Simulation summary

AlPd5Ta (P4/mmm) by r2SCAN meta-GGA -> G 75.2 GPa, Young's modulus 199 GPa, Poisson's ratio (μ) 0.32, ρ 11.3 g cm⁻³, bulk modulus (K) 183 GPa, universal anisotropy index A^U 0.23
RuZnSbO6 (P42nm) by r2SCAN meta-GGA -> critical temperature for antiferromagnetic order 34 K, mean-field ordering temperature 54 K, paramagnetic Curie temperature θ_p -103 K, magnon bandwidth W 12 meV, spin-wave velocity along the fastest direction 5.9 km s⁻¹, spin-wave velocity along the slowest direction 3.4 km s⁻¹
In2MnPbI6 (R3) by r²SCAN+U+rVV10 shifted to the HSE06 gap -> E_onset (direct absorption, α = 1/μm) 2.82 eV, calculated absorption edge offset above E_g 0.13 eV, E_onset (direct absorption, α = 10/μm) 3.28 eV, 589 nm absorption coefficient due to k-conserving transitions 0.00 per μm, theoretical maximum power conversion efficiency of a 0.5 μm thick solar cell from direct absorption 6.4 %
IrTa(PO4)3 (P1) by r2SCAN meta-GGA -> calculated bandgap 0.37 eV
HfYSi (P4/nmm) by r2SCAN meta-GGA -> absorption cross section per unit volume of a small sphere in water from 400 to 700 nm 15 μm²/μm³, absorption cross section per unit volume of a small sphere in water from 700 to 1350 nm 7.5 μm²/μm³
Pd8ZnAs2 (Cm) by r2SCAN meta-GGA -> N(E_F) 0.47 per eV per atom
Pd2La2Se (R-3m) by r²SCAN+rVV10 -> interband part of Im ε(ω) at a photon energy of 3 eV 14, interband part of Im ε(ω) at a photon energy of 5 eV 7.5
Bi3Sn2Ba (Pmmn) by r²SCAN+rVV10 -> real dielectric function ε_1(633 nm) -0.65, imaginary part of the relative permittivity at 633 nm 21
Ru2MoMg (P4/mmm) by r2SCAN meta-GGA -> elastic stiffness constant C11 309 GPa, elastic stiffness constant C12 169 GPa, elastic stiffness constant C13 116 GPa, elastic stiffness constant C33 250 GPa, elastic stiffness constant C44 97.8 GPa, elastic stiffness constant C66 123 GPa
Ga3ZnY3 (C2/m) by r2SCAN meta-GGA -> Y 4d PDOS at E_F (states/eV/Y atom) 0.68, Zn 3d PDOS at E_F (states/eV/Zn atom) 0.013, Ga 4s PDOS at E_F (states/eV/Ga atom) 0.012, Ga 4p PDOS at E_F (states/eV/Ga atom) 0.23
GaZn2Y6 (Immm) by r2SCAN meta-GGA -> mean atoms-in-molecules (AIM) basin volume for Y 22.9 Å3, mean atoms-in-molecules (AIM) basin volume for Zn 30.4 Å3, mean atoms-in-molecules (AIM) basin volume for Ga 41.8 Å3
PdTi3N (I4/mcm) by r2SCAN meta-GGA (remark: metallic, and in good metals electrons carry most of the heat) -> K/μ 2.06, longitudinal speed of sound 7.08 km s⁻¹, sound velocity v_T (shear mode) 3.85 km s⁻¹, average sound speed v_avg 4.29 km s⁻¹, Debye temperature θ_D 534 K, minimal lattice thermal conductivity (k_min) 1.4 W/m-K